HSE06 hybrid DFT run on stannite Cu2HgGeS4 (I-42m), As substituting for Hg, 1 in 4 finished: calculated E_gap (HOMO-LUMO) = 0.000 eV
DFT (PBEsol) run on K2SrZn2Se3S (Cm) finished: E_f = -1.2 eV/atom
SG4 run on HfZr4C5 (I4/mmm, #139), (110) facet, 7.0 Å film (remark: doubtful: it includes the strain energy of another functional's geometry) finished: specific surface energy = 1.9 J/m^2
HSE06 hybrid DFT run on CaIn3Bi2 (C2/c, #15), (100) facet, 10.6 Å film finished: calculated electronic band gap = 0.0 eV
HISS run on In6Sn (R-3, #148), Sn-site Pb, 1 in 5 (remark: doubtful) finished: density of states within about 0.4 eV of the Fermi energy = 0.458 states/eV per atom
HSE06 hybrid DFT run on LiSr3TaO6 (R-3c, #167), Li-site Mg, 1 in 4 finished: calculated largest energy gap near the Fermi level = 5.282 eV, calculated E_gap (HOMO-LUMO) = 0.000 eV
HSE06 hybrid DFT run on YCu2Zn3 (P6/mmm), Pt substituting for Cu, 1 in 12 finished: substitution energy = -1.7 eV
r2SCAN meta-GGA run on BaAu2SiSe4 (I222), (001) surface, 8.2 Å film finished: ionization potential = 5.5 eV
r²SCAN+SOC run on HfCu4Zn (F-43m), neutral Hf vacancy, 24-atom cell finished: density of states within about 0.4 eV of the Fermi energy = 0.426 states/eV per atom
r2SCAN meta-GGA run on VPd6CuAu (Cm, #8) finished: magnetic moment = 0.2 Bohr magnetons per atom
SCAN+rVV10 run on SrCa2Ga2 (I4/mmm, #139) (remark: doubtful: it includes the strain energy of another functional's geometry) finished: E_f = -0.3 eV/atom
DFT-LDA run on CoSb2-type iridium pernitride, Ir-site Ag, 1 in 16 (remark: doubtful: it includes the strain energy of another functional's geometry) finished: substitution energy = 3.0 eV
DFT-LDA run on La2NiCuGe2 (P-6m2, #187) finished: density of states within about 0.2 eV of the Fermi energy = 0.566 states/eV per atom
r²SCAN+D3(BJ)-ATM+SOC run on VMo (Pmmn, #59) (remark: doubtful: it includes the strain energy of another functional's geometry) finished: E_f = -0.1 eV/atom
PBEsol+DMFT run on TiTaZnC (R3m) finished: largest persistent d-electron local moment in the paramagnet = 0.137 μB, max. instantaneous d moment = 1.584 μB, mass enhancement m*/m = 1.075
mBJ run on YTiSi2O7 (C2, #5) finished: maximum spin magnetic moment on a single atom = 0.905 μB